[HSE06] C4H6N2O (C2/c): calculated smallest direct gap = 5.76 eV, calculated band gap with SOC = 5.76 eV
[r²SCAN] CsMn(SCN)3 (P21/c): effective mass of holes at 12° to the ab-plane normal = 45 mₑ
[r²SCAN] cubic Laves phase PuNi2: plutonium 6d density of states at the Fermi energy per eV per plutonium atom = 0.20, plutonium 5f density of states at the Fermi energy per eV per plutonium atom = 0.56, nickel 3d density of states at the Fermi energy per eV per nickel atom = 0.32
[r²SCAN] CoRh2Ir (I-4m2): average Bader charge of Co = 0.53 e, average Bader charge of Rh = -0.08 e, average Bader charge of Ir = -0.36 e
[r²SCAN] La4Si3 (I-43d): shortest La–Si distance = 3.07 angstrom
[r²SCAN] MgAg2Ga3 (Pmc21): L* value = 90, a* value = 1, b* value = -1, chroma C* = 2
[r2SCAN+SOC] C3H5NS2 (P-1): r²SCAN energy gap with spin-orbit interaction = 3.06 eV
[r²SCAN] Mg5NbIr6 (Immm): occupation n_4d per Nb atom = 4.1, occupied Nb 4d band centre relative to EF = -3.61 eV, occupation n_5d per Ir atom = 8.4, occupied Ir 5d band centre relative to EF = -2.46 eV
[r²SCAN] HfCuZn11 (C2/m): ⟨ε2^inter⟩ (800–2500 nm) = 43
[r²SCAN] Sr5Ga2Al3Sn (P-6m2): electric field gradient Vzz at Ga = -3.28 ×10²¹ V/m², electric field gradient asymmetry η at the gallium nucleus = 0.00, modulus of the gallium nuclear quadrupole coupling e²Qq/h = 13.6 MHz, maximum gallium nuclear quadrupole resonance (NQR) frequency = 6.78 MHz, electric field gradient Vzz at Al = 0.67 ×10²¹ V/m², electric field gradient asymmetry η at the aluminum nucleus = 0.67
[r²SCAN] ReGa4 (Im-3m): shortest Re–Ga distance = 2.49 angstrom
[r2SCAN+U shifted to the HSE06 gap] NiCoO3 (P-1): long-wavelength refractive index = 2.98, high-frequency dielectric constant = 8.90, index of refraction at 589 nm = 4.14, birefringence Δn at long wavelengths = 0.343, birefringence Δn at 589 nm = 1.217, direct absorption edge (α = 1 μm⁻¹) = 2.09 eV
[r²SCAN] RhIr2O6 (P321): shortest Ir–O distance = 1.96 angstrom, shortest Rh–O distance = 1.97 angstrom
[r²SCAN] Sc3Rh7P4 (C2/m): plasma frequency = 2.88 eV, rms band velocity at the Fermi level = 2.92 ×10⁵ m/s, figure of merit ρ0λ = 19.1 ×10⁻¹⁶ Ω m², minimum plasma frequency = 2.34 eV, largest principal plasma frequency = 3.41 eV, product of resistivity and electron mean free path along the most favourable axis = 14.6 ×10⁻¹⁶ Ω m²
[r²SCAN] ScCuAs2 (P4/nmm): reflectance at 450 nm = 50 %, reflectance at 550 nm = 49 %, reflectance at 633 nm = 53 %, reflectance at 650 nm = 53 %
[r²SCAN] Ba3Ga2Ge4 (C2/m): volume per atom = 27.9 A^3/atom
[r²SCAN] MgCrPaO6 (C2): electron effective mass = 2.80 mₑ
[r²SCAN] SrCa3Ti4O12 (Pm): bulk modulus = 170 GPa
[r²SCAN] La3Pt6Zn2 (Im-3m): unscreened intraband plasma energy = 2.68 eV, lowest plasmon energy = 12.35 eV, localised surface plasmon Q factor (−ε1/ε2) for 633 nm light = 0.23, solar absorptance αs (opaque) = 45 %, VLT (10 nm film) = 29 %, ⟨ε2^inter⟩ (800–2500 nm) = 39
[r²SCAN] Ca3Ag4Ga4 (Immm): ΔEf = -0.36 eV atom⁻¹
[r²SCAN] FeMoN2 (P63/mmc): largest on-site spin moment (sphere-integrated) = 3.35 Bohr magnetons, mean spin-splitting energy over the uppermost 1 eV of the occupied bands = 0.034 eV, mean spin splitting ⟨ΔEs⟩ of the empty bands (lowest 1 eV) = 0.016 eV, maximum spin polarisation of the current = 0.0 %, energy difference E_non-AM − EAM between the most stable non-altermagnetic and altermagnetic orders = 11 meV per magnetic atom
[r2SCAN+rVV10] Ag2SnSbS4 (Pmn21): real relative permittivity (n² − k²) at 633 nm = 6.8, dielectric loss factor ε″ at 633 nm wavelength = 14
[r2SCAN+rVV10] Cu2C4N2H3SCl (P-1): 44 component of the elastic stiffness tensor in Voigt notation = 7.3 GPa, 55 component of the elastic stiffness tensor in Voigt notation = 8.2 GPa, 66 component of the elastic stiffness tensor in Voigt notation = 14.7 GPa, 14 component of the elastic stiffness tensor in Voigt notation = -0.3 GPa, 15 component of the elastic stiffness tensor in Voigt notation = 1.2 GPa, 16 component of the elastic stiffness tensor in Voigt notation = -6.0 GPa
[r²SCAN] Pt3Ge (I4/mcm): interband ε2 at 3 eV = 19, interband ε2 at 5 eV = 8.0